Calculated properties

[TASK] V_O + F near the interface of a-Al2O3 on a-SiO2, 2.6 Å into the a-Al2O3 from interface 1 (remark: one site in one model; a metastable level in HSE06; includes a wider rearrangement of the stack; the same calculation in HSE06 missed its lab check): transition level above valence band of amorphous Al2O3 (0/-1) = 4.26 eV
[HSE06 on r2SCAN geometries] amorphous Ga-Zn mixed oxide with a molar Ga-to-Zn ratio of 1:1, O atom (bonded to 1 Ga and 2 Zn; 2.95 Å from the defect) at interstitial H (charge -1; as H on metal; nearest metals Zn at 1.6 Å, Zn at 1.6 Å, Ga at 2.7 Å, Ga at 3.0 Å and Ga at 3.4 Å) (remark: such values missed their lab check; a learned potential made the glass; usually not the lowest form at this charge; includes a lasting rearrangement of the glass): quadrupole coupling C_Q of ¹⁷O = 5.50 MHz
[r2SCAN on HSE06 geometries] quartz (silica) [P3221], N dopant on an O site next to a Na interstitial, charge -1, spin 1/2, about C1 symmetry, nucleus: O with 2 Si at 1.59 to 1.76 Å and 1 Na at 2.27 Å, 1.76 Å from the atom with the most spin (remark: this charge is never the stable one): quadrupole coupling eQVzz/h of ¹⁷O = -4.60 MHz, net spin on the atom (in its Voronoi cell) = 0.118 electrons
[r2SCAN with HSE06 band edges] cubic InAl3As4 [P-43m], Pt interstitial, ordered phase of the alloy, optimal growth conditions for incorporation, Pt chemical potential -1.24 eV relative to its elemental reference (remark: a lower state may be missing; not checked against measurements): formation energy with Fermi level at valence band top (charge +2) = 2.06 eV, formation energy with Fermi level at valence band top (charge +1) = 2.08 eV, formation energy with Fermi level at valence band top (charge 0) = 2.54 eV, formation energy with Fermi level at valence band top (charge -1) = 4.58 eV, formation energy with Fermi level at valence band top (charge -2) = 6.75 eV, formation energy with Fermi level in mid gap = 2.54 eV
[r2SCAN meta-GGA] amorphous In-Zn mixed oxide with a molar In-to-Zn ratio of 1:2, O atom (of a hydroxyl; neighbours Zn at 1.99 Å (which has 4 O), Zn at 2.03 Å (4 O), Zn at 2.12 Å (6 O); H at 0.986 Å; 0.99 Å from the defect) at interstitial H (charge +1; as a hydroxyl; nearest metals Zn at 2.3 Å, Zn at 2.4 Å, In at 2.5 Å, Zn at 2.5 Å and Zn at 2.6 Å) (remark: not checked against measurements; a learned potential made the glass; without the cell's charged background, about 0.2 eV higher per unit of positive charge; with the core hole its sign may differ): initial-state O 1s binding-energy shift (relative to its element's mean in the defect-free film) = 0.62 eV, initial-state O 1s binding-energy shift (relative to the same atom without the defect) = 1.11 eV
[HSE06 hybrid DFT] HfO2 [Pca21], Sr on Hf's site next to Y on Hf's site, in its lowest form at each charge (remark: not checked against measurements): lowest principal value of the elastic dipole (positive if it expands the crystal) (charge -1, Fermi level at the valence band top) = 23.1 eV, middle principal value of the elastic dipole (positive if it expands the crystal) (charge -1, Fermi level at the valence band top) = 27.9 eV, highest principal value of the elastic dipole (positive if it expands the crystal) (charge -1, Fermi level at the valence band top) = 33.7 eV
[r2SCAN on HSE06 geometries] wurtzite AlN [P63mc], Hf on Al's site next to Zr on Al's site, charge 0, spin 1, about Cs symmetry, nucleus: N with 2 Al at 1.82 Å, 1 Hf at 2.10 Å and 1 Zr at 2.11 Å, 2.11 Å from the atom with the most spin (remark: the ground state is unsure): quadrupole coupling eQVzz/h of ¹⁴N = -0.61 MHz, net spin on the atom (in its Voronoi cell) = 0.120 electrons
[ωB97M-V/C-PCM//B3LYP-D4] F⁻-mediated splitting of Ge(OGeH3)2(OH)-OGeH3 (GeO2 model cluster) at its Ge–O bond under aqueous conditions, with 3 extra explicit water molecules and 1 M etchant, via an associative route (remark: this method missed its lab check): Gibbs energy of the product complex relative to the separated reactants (25 °C) = 8.0 kJ/mol
[r2SCAN meta-GGA] non-crystalline In–Ga–Zn oxide with [In]:[Ga]:[Zn] = 1:4:1, O atom (bonded to 3 Ga; 3.66 Å from the defect) at an O vacancy (charge 0; the missing O was bonded to 2 Ga and 1 Zn; nearest metals Ga at 1.5 Å, Ga at 1.6 Å, Zn at 2.7 Å, Ga at 3.0 Å and Ga at 3.5 Å) (remark: such values missed their lab check; a learned potential made the glass): quadrupole coupling C_Q of ¹⁷O = 4.78 MHz, field-gradient asymmetry η = 0.49
[HSE06 on r2SCAN+rVV10 geometries] 180° domain wall on the (010) plane of Pca2_1 ZrO2, in-register polar layers with reversed tetragonal pattern (locally Pbca), a strained +3%, b strained 0% (remark: not checked against measurements): wall energy = 54 mJ/m²
[ωB97M-V/SMD//B3LYP-D4] oxidation of the In–P bond in the InP cluster model In(OH)2(H2O)-PH2 by H2O2 in aqueous solution, stepwise oxidation mechanism, 2 additional explicit waters, etchant concentration 1 mol/L (remark: this method missed its lab check; probably too high, as this functional overestimates saddles with a long O-O bond; includes the metal's uptake of water; the metal may hold too few waters): Gibbs energy of the first transition state relative to the separated reactants (P-O forms, O-O breaks and H transfer, 25 °C) = 112.3 kJ/mol
[B2GP-PLYP-D3(BJ)//ωB97X-D3(BJ)] gaseous Zr(tBu)(OMe)3, name: (tert-butyl)trimethoxozirconium (remark: not checked against measurements): vertical ionization energy = 7.53 eV, adiabatic ionization energy = 6.76 eV
[RPBE on r2SCAN geometries] hexagonal titanium diboride (TiB2) [P6/mmm], Mn dopant on a Ti site: magnetic moment of Mn = 2.67 μB
[rev-vdW-DF2] reaction Rh(CH2CHCH2)(CO)2* → Rh(CO)2* + CH2CHCH2* on Si-terminated MnP-type RhSi(011) (axes b < a < c) precovered with 7.6 Cl per nm², in-plane cell area 1.58 nm² (remark: the barrier may be too high, as the path starts above the reactants' lowest state; the layer rearranges into a higher form than its reference, and a lower one may exist): Rh-C distance in the transition state (breaking bond) = 3.07 Å, magnitude of the transition state's imaginary frequency (rigid slab) = 38 cm-1, net Bader charge on the adsorbate in the transition state = -0.85 e, zero-point correction to the forward barrier = -0.03 eV
[rev-vdW-DF2] N2 adsorbed on Ir(100): shortest bond from adsorbate N to surface Ir = 1.94 Å, N-N bond length within the adsorbate = 1.12 Å
[HSE06 hybrid DFT] triclinic Ge4Se3S [P-1], Ti dopant on a Ge site, ordered alloy, site 2i, nearest neighbors S ×1 and Se ×2, mean distance 2.53 Å, μ set to pure-element values (remark: a hybrid suits this metal reservoir poorly; not checked against measurements): formation energy with Fermi level in mid gap = -1.59 eV, most stable charge with Fermi level in mid gap = 0.00 e, formation energy with Fermi level at valence band top (charge +1) = -2.21 eV, formation energy with Fermi level at valence band top (charge 0) = -1.59 eV, formation energy with Fermi level at valence band top (charge -2) = 1.20 eV
[r2SCAN meta-GGA] •Si≡Si3 defect near the HfO2/Si(001) interface, 0.6 Å into the Si from interface 1, the upper (001) face of Si against HfO2, total charge 0, reaction: Si-F + H2O → Si-OH + HF (remark: one path at one site in one model; the bonds that change differ from those named; an end point may not be fully relaxed; not checked against measurements): energy of the initial state relative to the neutral passivated site alone and H2O in the gas = -0.21 eV, energy of the transition state relative to the neutral passivated site alone and H2O in the gas = 0.71 eV
[r2SCAN+rVV10 on rev-vdW-DF2 geometries] bare Cu(110), ordered monolayer of the amine C6H7N (R-NH2 → RNH2*, R = phenyl), 3.19 molecules per nm², 2 per cell (remark: not checked against measurements): work function of the uncoated surface = 4.56 eV
[r2SCAN meta-GGA] diffusion of the N vacancy along the Σ3 (112)[1-10] symmetric tilt grain boundary in rock-salt TiN (remark: not checked against measurements): segregation energy from the same defect in bulk TiN (negative if bound) = -0.43 eV
[HSE06-D3(BJ)//r2SCAN+rVV10] β-Si3N4(0001) terminated with 6.0 NH2 and 6.0 NH groups per nm², reaction N-ZrCl(NH2)2* + NH3 → N-Zr(NH2)3* + HCl (co-reactant's ligand exchange; following N-H* + ZrCl4 → N-ZrCl3* + HCl and then N-ZrCl3* + NH3 → N-ZrCl2(NH2)* + HCl and then N-ZrCl2(NH2)* + NH3 → N-ZrCl(NH2)2* + HCl; the grafted Zr is bonded to one N and three NH2 of the surface), in-plane supercell area of 1.50 nm²: calculated gap of the thin slab with its surface states (before the step) = 4.57 eV, highest occupied level of the slab (before the step, relative to vacuum) = -5.84 eV, lowest unoccupied level of the slab (before the step, relative to vacuum) = -1.27 eV, calculated gap of the thin slab with its surface states (after the step, with any gaseous product gone) = 4.15 eV, highest occupied level of the slab (after the step, with any gaseous product gone, relative to vacuum) = -5.11 eV, lowest unoccupied level of the slab (after the step, with any gaseous product gone, relative to vacuum) = -0.96 eV
[optB86b-vdW] a bilayer of PtSSe (Se-Pt-S from the bottom) on SnS2 sliding from AbC AcB to AbC BaC stacking, sites lettered from the bottom, anions in capitals, strained to a common lattice (remark: not checked against measurements; sensitive to the choice of valence shells): interlayer binding energy (in AbC AcB stacking) = 20.97 meV/Å², sliding barrier (out of AbC AcB stacking) = 23.22 meV per unit cell, sliding barrier per area (out of AbC AcB stacking) = 2.017 meV/Å², sliding barrier (out of AbC BaC stacking) = 10.54 meV per unit cell, peak interlayer shear stress (out of AbC AcB stacking) = 417 MPa
[harmonic transition-state theory on r2SCAN+rVV10//rev-vdW-DF2] cyclo[CH2CHCHCHCHCH]* → C6H6* + H* on Pt(111) (remark: the same calculation in rev-vdW-DF2 missed its lab check on barriers): log10 of the forward rate constant in s⁻¹ (200 °C) = 7.7, log10 of the forward rate constant in s⁻¹ (300 °C) = 8.8, log10 of the forward rate constant in s⁻¹ (400 °C) = 9.5, log10 of the backward rate constant in s⁻¹ (300 °C, per site at unit coverages) = 2.8
[r2SCAN+rVV10] Ge dangling-bond centre with two Ge and one Si neighbours near the interface of SiO2 and relaxed Si0.25Ge0.75(001), 0.5 Å into the Si0.25Ge0.75 from interface 2, total charge 0, reaction: Ge• + NH3 → Ge-NH2 + H (remark: one path at one site in one model; the bonds that change differ from those named; the released atom ends up bonded, not free; not checked against measurements): reverse barrier = 0.40 eV
[HSE06-D3(BJ) on r2SCAN+rVV10 geometries] a bilayer of H-MoSTe (S-Mo-Te from the bottom) on H-MoSTe (Te-Mo-S from the bottom) sliding from AbA BcB to AbA CaC stacking, sites lettered from the bottom, anions in capitals (remark: not checked against measurements): change in the electrostatic potential step (vacuum above minus below) = 149.9 mV, switchable 2D polarization (half the magnitude of the change in the vertical dipole per area) = 0.663 pC/m
[r2SCAN on HSE06 geometries] alpha-alumina [R-3c], C dopant on an O site next to a Zr dopant on an Al site, charge 0, spin 1/2, about C1 symmetry, nucleus: Al with 6 O at 1.85 to 1.98 Å, 4.56 Å from the atom with the most spin: quadrupole coupling eQVzz/h of ²⁷Al = 2.05 MHz, net spin on the atom (in its Voronoi cell) = 0.003 electrons
[r2SCAN meta-GGA] non-crystalline In–Ga–Zn oxide with [In]:[Ga]:[Zn] = 2:1:3, O atom (bonded to 1 In, 1 Ga and 1 Zn; 3.10 Å from the defect) at an O vacancy holding one H (charge -1; as H on metal; the missing O was bonded to 1 In, 1 Ga and 1 Zn; nearest metals Zn at 1.7 Å, Ga at 1.7 Å, In at 2.3 Å, In at 2.8 Å and Zn at 3.2 Å) (remark: not checked against measurements; a learned potential made the glass; it may ionize in a larger cell; metals trap two of the electrons, and in HSE06 such forms are almost never as stable as charge +1; without the cell's charged background, about 0.2 eV higher per unit of positive charge; with the core hole its sign may differ): initial-state O 1s binding-energy shift (relative to its element's mean in the defect-free film) = -0.59 eV, initial-state O 1s binding-energy shift (relative to the same atom without the defect) = -0.27 eV
[G0W0@r2SCAN + r2SCAN relaxation energies] magnesium aluminate spinel [Fd-3m], Sb dopant on an Al site (remark: a charge may not be stable; an unsure finite-size correction; the host's gap may be too narrow; not converged with the cell's size; not checked against measurements): transition level above valence band (-2/-3) = 7.75 eV, transition level above valence band (-3/-4) = 7.82 eV
[HSE06 on r2SCAN geometries] amorphous In-Ga oxide (In:Ga = 1:5), O atom (bonded to 1 In and 2 Ga; to 1 In and 3 Ga without the defect; 2.66 Å from the defect) at an O vacancy holding one H (charge -1; as H on metal; the missing O was bonded to 3 Ga; nearest metals Ga at 2.0 Å, Ga at 2.2 Å, Ga at 2.2 Å, Ga at 3.4 Å and In at 3.5 Å) (remark: such values missed their lab check; a learned potential made the glass; it may ionize in a larger cell; metals trap two of the electrons, and in HSE06 such forms are almost never as stable as charge +1): quadrupole coupling C_Q of ¹⁷O = 6.38 MHz
[PBEsol on HSE06 geometries] GaN capped with SiO2 on its polar surfaces, Ga dangling bond (backed by three N) with Si in place of the Ga (charge +2; 1.3 Å into the GaN from the interface at the Ga face (0001) of GaN; nearest its centre are Si at 0.0 Å, N at 1.7 Å and N at 1.7 Å) in a stack (remark: atoms' shifts narrowly missed their lab check; one small model of the interface): initial-state Ga 2p binding-energy shift caused by the defect (one atom 3.2 Å from the defect's centre, the highest in value of 3 sorts there) = 1.16 eV, initial-state Ga 2p binding-energy shift caused by the defect (one atom 3.3 Å from the defect's centre) = 1.11 eV, initial-state Ga 2p binding-energy shift caused by the defect (one atom 3.4 Å from the defect's centre) = 1.03 eV, initial-state O 1s binding-energy shift caused by the defect (one atom 3.5 Å from the defect's centre) = 1.17 eV, initial-state N 1s binding-energy shift caused by the defect (one atom 3.6 Å from the defect's centre, the lower in value of 2 sorts there) = 0.82 eV, initial-state N 1s binding-energy shift caused by the defect (one atom 3.6 Å from the defect's centre, the higher in value of 2 sorts there) = 0.88 eV
[ωB97X-D3(BJ)] gaseous MoO(NH2NH)(acac)2(OH), acac: acetylacetonate: dipole moment = 4.89 D
[rev-vdW-DF2] SiH3Cl* dissociating to SiH3* + Cl* on Ni/Si-terminated NiSi(111) at 1.3 iPr-amd/nm², 1.54 nm² cell, iPr-amd: N,N'-diisopropylacetamidinate (remark: this method missed its lab check on clean surfaces' barriers; an adsorbed state may be short-lived; only an estimate, as no saddle converged): activation barrier from the adsorbed reactant = 0.20 eV
[r2SCAN meta-GGA] tetragonal Al3Hf [I4/mmm], free-standing 1.16 nm thick (101) film, tI8 D0₂₂ lattice, 13-layer slab cut 0.90 Å above the next Al layer, Al termination top and bottom, at 300 K, current parallel to [010] (remark: not checked against measurements; partly reconstructed from the ideal cut): ballistic conductance per width (Fermi level shifted by -0.2 eV) = 6.99 G₀/nm, ballistic conductance per width (Fermi level shifted by -0.1 eV) = 6.72 G₀/nm, ballistic conductance per width (Fermi level shifted by +0.1 eV) = 5.12 G₀/nm, ballistic conductance per width (Fermi level shifted by +0.2 eV) = 4.79 G₀/nm